Computed values

Calculations on SnSi3CGe3 (R3m, rhombohedral) with MS1 yield a mean density of states in a window of roughly ±0.4 eV centred on EF of 0.032 states/eV per atom.
Calculations on Sr3TiFe2O9 (P-3m1, trigonal) with DFT (PBEsol) yield a mean density of states in a window of roughly ±0.4 eV centred on EF of 0.279 states/eV per atom, a DOS spin polarization near EF of -17.56 % and a highest spin moment of any atom of 2.436 Bohr magnetons.
With DFT (PBEsol), we obtain for the neutral Si vacancy (next to 3 Al and 6 Y) in YAlSi (P31m, trigonal) (27-atom supercell) a mean density of states in a window of roughly ±0.4 eV centred on EF of 0.509 states/eV per atom.
With DFT (PBEsol), we obtain for CaCu4P2 (P42/mnm) a mean density of states in a window of roughly ±0.4 eV centred on EF of 0.213 states/eV per atom.
Calculations on the neutral Pt vacancy in IrPt2Zn (Cmmm, orthorhombic) (32-atom supercell) with r2SCAN meta-GGA yield a mean density of states in a window of roughly ±0.4 eV centred on EF of 0.707 states/eV per atom.
With r2SCAN meta-GGA, we obtain for Li substituting for Si (site 2 of 3) in Fe11Si5 (Pm-3m) (1 in 10) a mean density of states in a window of roughly ±0.4 eV centred on EF of 0.692 states/eV per atom and a highest spin moment of any atom of 2.724 Bohr magnetons.
Calculations on Zr7TaAu2C4As2 (P3m1, trigonal) (middle dopant–dopant configuration) with r2SCAN meta-GGA yield a mean density of states in a window of roughly ±0.4 eV centred on EF of 0.472 states/eV per atom.
Calculations on Pb substituting for Al (5-fold site) in La2Ag2Al3 (C2/m) (1 in 12) with DFT (PBEsol) yield a mean density of states in a window of roughly ±0.4 eV centred on EF of 0.628 states/eV per atom.
Calculations on Ru3Co7Cu4 (P3m1) with DFT (PBEsol) yield a mean density of states in a window of roughly ±0.4 eV centred on EF of 0.951 states/eV per atom, a DOS spin polarization near EF of -29.26 % and a highest spin moment of any atom of 1.675 Bohr magnetons.
Calculations on W3Mo3Pt2 (P-4m2) with MS1 yield a mean density of states in a window of roughly ±0.4 eV centred on EF of 0.771 states/eV per atom.
Calculations on Pb at the Si position (site 8 of 8) in Si4CGe3 (Pmm2, orthorhombic) (6.25% Pb doping) with DFT (PBEsol) yield a mean density of states in a window of roughly ±0.4 eV centred on EF of 0.117 states/eV per atom.
Calculations on Cu3AgIn4Te8 (Cm, monoclinic) with DFT (PBEsol) yield a mean density of states in a window of roughly ±0.4 eV centred on EF of 0.130 states/eV per atom and a formation energy referenced to the Pmn21 phases of AgInTe2 and CuInTe2 of 1.732 meV atom⁻¹.
With MVS, we obtain for Y at the In position in D019 Ti3In (P6_3/mmc, hexagonal) (1 in every 6 substituted) a mean density of states in a window of roughly ±0.4 eV centred on EF of 0.997 states/eV per atom.
With SCAN+rVV10, we obtain for the neutral Si vacancy in V2MoSi (Ama2, orthorhombic) (32-atom supercell) a mean density of states in a window of roughly ±0.4 eV centred on EF of 0.876 states/eV per atom.
With HSE06 hybrid DFT, we obtain for a neutral Cu antisite on the Mg site (13-fold site) in Mg4IrCu (P4/mmm, tetragonal) (24-atom supercell) a mean density of states in a window of roughly ±0.4 eV centred on EF of 0.255 states/eV per atom.
Calculations on Fe at the Ru position in ruthenium monoboride (Immm, orthorhombic) (6.25% Fe doping) with r2SCAN+SOC yield a mean density of states in a window of roughly ±0.4 eV centred on EF of 0.329 states/eV per atom.
With HSE06 hybrid DFT, we obtain for Ti at the Nb position in β-diniobium carbide (1 in every 18 substituted) a mean density of states in a window of roughly ±0.4 eV centred on EF of 0.377 states/eV per atom.
Calculations on Se at the S position in Np4SO3 (Pm-3m, cubic) (1 in every 4 substituted) with PBEsol+U (remark: doubtful) yield a mean density of states in a window of roughly ±0.4 eV centred on EF of 0.448 states/eV per atom and a DOS spin polarization near EF of 16.87 %.
Calculations on a neutral Ga antisite on the Ru site in RuPtGa2 (P4/mmm, tetragonal) (32-atom supercell) with DFT-LDA (remark: doubtful: the average over energy may be far from the value at the Fermi level itself, and can even change the other way) yield a mean density of states in a window of roughly ±0.4 eV centred on EF of 0.349 states/eV per atom.
Calculations on Al at the Cu position in infinite-layer SrCuO2 (25% Al doping) with DFT (PBEsol) (remark: doubtful: the average over energy may be far from the value at the Fermi level itself, and can even change the other way) yield a mean density of states in a window of roughly ±0.4 eV centred on EF of 0.133 states/eV per atom.
Calculations on neutral O at an interstitial site in ZnIn2 (Fm-3m, cubic) (24-atom supercell) with DFT (PBEsol) (remark: doubtful) yield a mean density of states in a window of roughly ±0.4 eV centred on EF of 0.339 states/eV per atom.
With r2SCAN meta-GGA, we obtain for Pd5Te2 (C2/m, monoclinic) a mean density of states in a window of roughly ±0.4 eV centred on EF of 0.516 states/eV per atom.
Calculations on the neutral Ti vacancy (site 2 of 3) in Ti3TaAl8 (Amm2, orthorhombic) (36-atom supercell) with SCAN+rVV10 yield a mean density of states in a window of roughly ±0.4 eV centred on EF of 0.436 states/eV per atom.
Calculations on TiMo2Si5Ge (C2, monoclinic) with HSE06 hybrid DFT yield a mean density of states in a window of roughly ±0.4 eV centred on EF of 0.232 states/eV per atom and a formation energy referenced to the C222 phases of TiMo2Ge6 and TiMo2Si6 of 14.80 meV atom⁻¹.
With MVS, we obtain for a neutral Ba-on-La antisite in BaLaPd2Sb2 (P-3m1) (24-atom cell) (remark: doubtful) a mean density of states in a window of roughly ±0.4 eV centred on EF of 0.356 states/eV per atom.
With rVV10, we obtain for Cu at the Ti position in titanium disulfide (P-3m1, trigonal) (1 in every 9 substituted) a mean density of states in a window of roughly ±0.4 eV centred on EF of 0.333 states/eV per atom, a DOS spin polarization near EF of 0.59 %, a net spin magnetisation per cell of 1.488 Bohr magnetons and a highest spin moment of any atom of 0.349 Bohr magnetons.
With DFT (PBEsol), we obtain for Cl at the Te position (6-fold site) in Nb3Te4 (P6_3/m, hexagonal) (1 in every 16 substituted) a mean density of states in a window of roughly ±0.4 eV centred on EF of 0.382 states/eV per atom.
Calculations on L12 ScIr3 with DFT (PBEsol) yield a mean density of states in a window of roughly ±0.4 eV centred on EF of 0.910 states/eV per atom.
Calculations on Si at the P position in NiAs-type aluminum phosphide (P6_3/mmc, hexagonal) (6.25% Si doping) with DFT (PBEsol) yield a mean density of states in a window of roughly ±0.4 eV centred on EF of 0.236 states/eV per atom.
Calculations on the neutral Zn vacancy in RhZn2Ga (P4/mmm, tetragonal) (32-atom supercell) with HSE03 yield a mean density of states in a window of roughly ±0.4 eV centred on EF of 0.324 states/eV per atom.
Calculations on a neutral Ru antisite on the Si site (next to 3 Ru and 6 Ta) in TaRuSi (P2_1/m, monoclinic) (36-atom supercell) with HSE06 hybrid DFT yield a mean density of states in a window of roughly ±0.4 eV centred on EF of 0.461 states/eV per atom.
With DFT (PBEsol), we obtain for Mg4LaZn8 (C2/m, monoclinic) a mean density of states in a window of roughly ±0.4 eV centred on EF of 0.298 states/eV per atom.